BaMgBiF (space group P4/nmm), (1 0 0) surface plane, 11.6 Å thin film
functional: r2SCAN
valence band maximum below the vacuum level: 3.38 eV

SnAt2 (space group P63mc), two-dimensional crystal, number of layers: 3
functional: r2SCAN
valence band maximum below the vacuum level: 5.38 eV

La2YScO6 (space group P21/c), (0 1 0) surface plane, 5.9 Å thin film
functional: HSE06
valence band maximum below the vacuum level: 6.15 eV

cubic CdSe (space group F-43m), (1 1 0) surface plane, 4.3 Å thin film
functional: r2SCAN
valence band maximum below the vacuum level: 5.99 eV
expt.: CdSe (phase not stated): ionisation energy 6.62 eV (single crystal, (110) face, 1x1 surface)

ScI3 (space group R-3), two-dimensional crystal, number of layers: 4
functional: vdW-DF2
valence band maximum below the vacuum level: 6.51 eV

Cs2LiCrBr6 (space group P-3m1), (11-20) surface plane, 11.2 Å thin film
functional: vdW-DF2
valence band maximum below the vacuum level: 6.01 eV

ordered In0.4Ga0.6P (space group I-4m2), (1 0 0) surface plane, 4.0 Å thin film
functional: r2SCAN
valence band maximum below the vacuum level: 5.50 eV

SnSe2, two-dimensional crystal
functional: HSE06@PBE
valence band maximum below the vacuum level: 6.48 eV

LiAuH2 (space group R-3m), (11-20) surface plane, 11.0 Å thin film
functional: PBEsol
valence band maximum below the vacuum level: 4.57 eV

MgVO3 (space group Cmcm), (0 1 0) surface plane, 5.1 Å thin film
functional: r2SCAN
valence band maximum below the vacuum level: 5.09 eV

La2WN4 (space group Fddd), (010) surface, 10.6 Å film
functional: HISS
valence band maximum below the vacuum level: 5.08 eV

Hg3Zn2Te5 (space group Imm2), (100) surface, 6.7 Å film
functional: PBEsol
valence band maximum below the vacuum level: 5.01 eV